{"formula": "CaZnF4", "sg": "P21/c", "xc": "DFT-HSE06", "calculated band gap [eV]": 7.37}